Calculated properties

an interstitial B solute at the symmetric Σ5 (210) grain boundary with tilt axis [001] in CsCl-structure RuAl (segregant areal density 0.84 nm^-2) was studied in GGA-PBEsol (remark: not checked against measurements), where its segregation energy from the same sort of site in bulk RuAl (negative if bound) (most stable site) equals -1.34 eV.

Within ωB97M-V//ωB97X-D3(BJ), the breakup of the free negative ion HfCl₂Br₂⁻ into HfClBr₂⁻ and Cl fragments (remark: not checked against measurements) is found to have a dissociation energy at 0 K of 5.13 eV.

the reaction OH* → H* + O* on Co/Si-terminated CoSi(100) precovered with 15.4 Si per nm² (in-plane cell area 1.17 nm²) was studied in rev-vdW-DF2 (remark: this method missed its lab check on clean surfaces' barriers; the surface itself rearranges; the layer rearranges into a higher form than its reference, and a lower one may exist; the barrier may be too high, as the path starts above the reactants' lowest state), where its reverse activation barrier from the separately adsorbed products equals 1.77 eV.

Within LAK on r2SCAN geometries, F-43m 3C-SiC with 0.926% B occupancy of the C site (4.5×10²⁰ cm⁻³) (periodically repeated neutral dopants, lattice constants fixed at the undoped r2SCAN values, no SOC) (remark: not checked against measurements; its carriers are neither clearly free nor bound; the valence band edge is ill-defined) is found to have a shift on doping of the lowest level into which the valence band edge splits (minority spin) of -0.128 eV, a spectral weight of the lowest level into which the valence band edge splits (minority spin) of 50 %, a shift on doping of the second-lowest level into which the valence band edge splits (minority spin) of 0.235 eV and a spectral weight of the second-lowest level into which the valence band edge splits (minority spin) of 48 %.

Within B3LYP-D4/C-PCM, the transition state in the aqueous oxidation of the Ge-H bond of Ge(GeH3)2(SiH3)-H (a cluster model of SiGe) by H2O2 (3 further explicit waters, etchant at 1 mol/L, one-step oxidation; at this point: Ge-O forms, H-O forms, Ge-H breaks, O-O breaks and 4 H transfers) is found to have a Ge-H distance (bond to the leaving group) of 1.668 Å, a magnitude of the imaginary frequency of 851 cm-1, a Ge-O distance (forming bond) of 2.959 Å and an angle between the forming bond and the bond to the leaving group of 9 degrees.

iridium (space group Fm3̄m, No. 225) (under uniaxial tension along [211], all other stress components relaxed) was studied in GGA-PBEsol, where its true tensile stress (at 1% tensile strain) equals 6.04 GPa, its true tensile stress (at 2.5% tensile strain) equals 14.2 GPa and its true tensile stress (at 5% tensile strain) equals 25.5 GPa.

the NH* + O* -> OH* + N* step on the Mo(321) slab was studied in r2SCAN+rVV10//rev-vdW-DF2 (remark: the same calculation in rev-vdW-DF2 missed its lab check), where its activation barrier from the separately adsorbed reactants equals 1.00 eV.

copper cluster containing 3 atoms, supported on silver(111) (no chemical reaction with the support) was studied in r2SCAN+rVV10 (remark: this method missed its lab check), where its energy of the heaped or upright form less the flat-lying form equals 0.84 eV.

single Al atom on freestanding 1H-phase MoTe₂ monolayer with two Te vacancies on opposite faces at nearest sites was studied in rev-vdW-DF2 on r2SCAN+rVV10 geometries (remark: not checked against measurements; may not be converged; leaving the opening costs more), where its barrier to pass through the sheet from its deepest site equals 0.95 eV.

Within rev-vdW-DF2, the reaction Ta(N(CH3)2)4* → Ta(N(CH3)2)3* + N(CH3)2* on N-terminated ε-TaN(10-11) is found to have a Ta-N distance in the transition state (breaking bond) of 2.85 Å, a magnitude of the transition state's imaginary frequency (rigid slab) of 37 cm-1, a net Bader charge on the adsorbate in the transition state of -0.21 e and a zero-point correction to the forward barrier of -0.02 eV.

Within r2SCAN+rVV10, bis(cyclopentadienyl)ruthenium adsorbed on a full inhibitor layer of 3-hexyne (bound by hexyne → C6H9* + ½ H2; 2.8 per nm²), less one molecule per cell, on bare TiN(100) (1.78 nm² cell) (remark: not checked against measurements) is found to have a molecular adsorption energy (negative if bound) of -0.93 eV.

Within ωB97M-V//ωB97X-D3(BJ), gaseous RhCp2 (name: bis(cyclopentadienyl)rhodium) is found to have a ground-state spin multiplicity of 2.

the dissociation of adsorbed CO₂ into adsorbed CO and O on Ni/Si-terminated NiSi(010) (b < a < c setting) was studied in r2SCAN+rVV10//rev-vdW-DF2 (remark: not checked against measurements), where its reaction energy (each species adsorbed separately) equals -0.62 eV.

Within LC-ωPBE-D3(BJ)/SMD//B3LYP-D4, the breaking of the Ti-O bond by HCl(aq) in titanium silicate modeled as the cluster Ti(OH)₃-OSi(OH)₃ (with 3 extra waters treated explicitly, 1 mol L⁻¹ preassembled etchant, metal first coordinates the incoming group) (remark: this method missed its lab check; includes the metal's uptake of water; the metal may hold too few waters; forms with a further bridge, which can be much lower, were left out) is found to have a Gibbs energy of the reactant complex relative to the separated reactants (25 °C) of -15.6 kJ/mol, a Gibbs energy of the first transition state relative to the separated reactants (Ti-Cl forms, 25 °C) of -9.4 kJ/mol, a Gibbs energy of the first intermediate relative to the separated reactants (with the bond whole and a new group other than water on the metal, 25 °C) of -21.9 kJ/mol, a Gibbs energy of the second transition state relative to the separated reactants (H transfer, 25 °C) of 3.6 kJ/mol, a Gibbs energy of the second intermediate relative to the separated reactants (with the bond whole and a new group other than water on the metal, 25 °C) of -0.4 kJ/mol and a Gibbs energy of the third transition state relative to the separated reactants (Ti-O breaks, 25 °C) of 22.2 kJ/mol.

a chlorine adatom on tungsten (110) was studied in transition-state theory on RPBE with r2SCAN+rVV10's prefactor (remark: the same calculation in r2SCAN+rVV10 missed its lab check on barriers; only a scale, as the barrier is under 3 kT), where its rate per path of hopping in the easiest direction (250 °C) equals 2.5e+11 s⁻¹ and its rate per path of hopping in the easiest direction (400 °C) equals 4.7e+11 s⁻¹.

Within r2SCAN + harmonic transition-state theory, oxygen atom at a regular site near the amorphous SiO₂/amorphous InGaZnO₄ interface (1.5 Å into the amorphous SiO2 from interface 2, total charge +1, reaction: among the atoms of O-H, a step that breaks Ga-O, Zn-O, Zn-O and O-H and forms Ga-O and O-H) (remark: one path at one site in one model; a more direct path may be much lower; an end point may not be fully relaxed; more than one step, with one saddle converged; only H's modes are counted, with one too many at the saddle; no tunnelling; not checked against measurements) is found to have a kinetic isotope effect on the forward rate, hydrogen over deuterium (at 125 °C) of 0.9, a kinetic isotope effect on the forward rate, hydrogen over deuterium (at 400 °C) of 0.9, a kinetic isotope effect on the reverse rate, hydrogen over deuterium (at 125 °C) of 0.9 and a kinetic isotope effect on the reverse rate, hydrogen over deuterium (at 400 °C) of 0.9.

A Ga atom (bonded to 4 O; to 5 O without the defect; 2.58 Å from the defect) at an O vacancy (charge +2; the missing O was bonded to 2 In, 1 Ga and 1 Zn; nearest metals Zn at 2.0 Å, In at 2.4 Å, Ga at 2.6 Å, In at 2.8 Å and Zn at 3.2 Å) in amorphous InGaZnO4 (cooled at 3 K/ps) was studied in r²SCAN (remark: not checked against measurements; a learned potential made the glass; without the cell's charged background, about 0.2 eV higher per unit of positive charge; with the core hole its sign may differ), where its initial-state Ga 1s binding-energy shift (relative to its element's mean in the defect-free film) equals 0.53 eV and its initial-state Ga 1s binding-energy shift (relative to the same atom without the defect) equals 0.37 eV.

the dissociation step *B2 → 2 *B on the (110) facet of CoAl terminated by both Al and Co was studied in harmonic transition-state theory on rev-vdW-DF2 (remark: this method missed its lab check on barriers; the saddle has no imaginary mode on a rigid slab), where its log10 of the backward rate constant in s⁻¹ (300 °C, per site at unit coverages) equals 3.6.

TiO₂ (structure type α-PbO₂) with Si-for-Ti substitution at a level of 3 Si per 8 f.u. (single SQS, zero stress, space group P1) was studied in r2SCAN+rVV10 (remark: not checked against measurements; the α-PbO2-type cell's phonons weren't tested), where its shortest lattice constant equals 4.409 Å, its middle lattice constant equals 4.699 Å, its longest lattice constant equals 5.349 Å, its volume per formula unit equals 27.69 Å³ and its largest displacement from an ideal site equals 0.19 Å.

the gas-phase reaction SiH4 → SiH2 + H2 was studied in RPBE//PBE0-D3(BJ) (remark: the same calculation in ωB97M-V missed its lab check), where its reaction enthalpy at 298 K equals 223.6 kJ/mol.

An O atom (bonded to 2 In and 1 Ga at 1.85 to 2.18 Å) in amorphous In-Ga-Zn oxide (In:Ga:Zn = 2:1:1) (defect-free, quenched sample 5) was studied in r²SCAN (remark: such values missed their lab check; a learned potential made the glass), where its quadrupole coupling C_Q of ¹⁷O equals 3.64 MHz and its field-gradient asymmetry η equals 0.54.

Within PBEsol ΔSCF on r2SCAN+rVV10 geometries, a surface O atom (bonded to Si, and to Hf of the adsorbate; 0.9 Å below the adsorbate-free surface's top heavy atom; one of 2 alike) beside reacted HfBr4 (split into Br3Hf (on O and Si) and Br (on Si)) on dried amorphous SiO₂ substrate with exposed, strained silicon sites and 1.4 × 10¹⁴ free OH groups per cm² (coverage 0.69 × 10¹⁴ cm⁻²) (remark: its lab check passed, but had no case like this; one small patch, and a learned potential made the glass; the surface is metastable, as it has a lower form; other products may be lower) is found to have a core-level O 1s binding energy (from the vacuum level of the adsorbate-free surface, calibrated to one measured line) of 536.91 eV and a core-level O 1s binding-energy shift (relative to the substrate's own line) of -1.27 eV.

Within PW6B95-D3(BJ)//ωB97X-D3(BJ), the gas-phase reaction WCl5 + Si(OCH3)(OSiH3)3 → W(OSi(OSiH3)3)Cl4 + CH3Cl (second reactant: a molecular model of a methoxy group; surface modeled: silica) (remark: not checked against measurements; strong spin-orbit coupling is left out) is found to have a transition-state enthalpy at 298 K (relative to the separated reactants, doublet path, step 1 of 2) of 62.1 kJ/mol.

The cobalt interstitial in 3R-molybdenum disulphide (space group R3m, No. 160) was studied in r2SCAN+rVV10, where its Bader charge of the Co atom (defect charge +1) equals 0.76 e, its Bader charge of the Co atom (defect charge 0) equals 0.54 e and its Bader charge of the Co atom (defect charge -1) equals 0.43 e.